{"formula": "tetragonal La1 Nb1 O6 Sr2", "sg": "P4/mmm", "xc": "DFT-PBE", "DOS near E_F (about ±0.2 eV) [states/eV per atom]": 0.188}